Q: What does HISS+SOC give for Al5P2AsSb2 [R3m] (-3% (0001) biaxial strain, out-of-plane dimension fixed)?
A: The calculated smallest direct gap is 1.490 eV, the energy relative to the unstrained cell is 26.37 meV/atom and the mean in-plane stress, positive in tension is -6.231 GPa.

Q: What does PBEsol give for ordered Cs0.5Li2.5Bi [P3m1]?
A: The lowest optical phonon at the zone centre (negative if imaginary) is 23.71 cm⁻¹.

Q: What does HSE06+D3(BJ) give for BeZnI3Br [P1]?
A: The calculated band gap is 4.30 eV.

Task: estimate the HSE06 result for α-rhombohedral B (+1.2% equibiaxial strain in (0001)).
Answer: calculated smallest direct gap 2.750 eV
In the lab, B (amorphous) shows a smallest direct gap of 1.38 eV (film, from spectral dependence of imaginary permittivity, optical constants).

Task: estimate the TM result for V3CN2 [Amm2] (on the lattice of Ta3CN2).
Answer: calculated band gap 0.00 eV

Task: estimate the HSE06 result for V8Pd [I4/mmm].
Answer: volume 13.2 Å³/atom

Q: What does r2SCAN give for MoRh [P2/m]?
A: The mean distance from the Mo site to its 12 nearest neighbours is 2.735 Å.

Q: What does r2SCAN50 give for Ga5AlAs2Sb4 [P3m1]?
A: The calculated smallest direct gap is 2.484 eV.

Task: estimate the MACE-MPA-0 (machine-learned potential) result for KLaO2 [P63/mmc].
Answer: shear modulus (Hill average) 33.13 GPa, Young's modulus (Hill average) 84.60 GPa, elastic constant C11 151.8 GPa, elastic constant C12 52.25 GPa, elastic constant C13 18.95 GPa and elastic constant C33 104.1 GPa

Task: estimate the PBEsol+D3 result for ordered InSe0.5S0.5 [R3m] (remark: without LO-TO splitting).
Answer: top optical phonon 274 cm-1

Q: What does MACE-MPA-0 (machine-learned potential) give for KAg2SbSe4 [I-42m] (+1% biaxial strain in the (100) plane, other dimensions held) (remark: without LO-TO splitting)?
A: The top optical phonon is 209 cm-1.

Task: estimate the HISS result for BaCd2Ge2 [Fmmm].
Answer: density of states within about 0.4 eV of the Fermi level 0.202 states/eV per atom